Simulation summary

formula; system; method; remark; lg θeq for molecular adsorption at 250 °C, with no reactions considered
clean (0001) surface of ruthenium; "(2,4-dimethylpentadienyl)(ethylcyclopentadienyl)ruthenium adsorbed on a full inhibitor layer of butylphosphonic acid (bound by BuPO3H2 → PC4H10O3* + ½ H2; 5.7 per nm²), 1.57 nm² slab cell, gas phase at 10 Pa"; transition-state theory on optB88-vdW//r²SCAN+rVV10; "not checked against measurements; the reference layer relaxed to a lower form; with estimated vibrations"; -8.3
OH-terminated amorphous SiO2 (4.1 OH nm⁻²); "Mo(CO)6 adsorbed on a full inhibitor layer of 1,3-dimethylimidazol-2-ylidene (bound by IMe + H* → C5H9N2*; 0.7 per nm²), 1.45 nm² slab cell, gas phase at 10 Pa"; transition-state theory on rev-vdW-DF2//r²SCAN+rVV10; "not checked against measurements; one patch of a glass that a learned potential made; the slab has a lower form; with estimated vibrations"; -8.3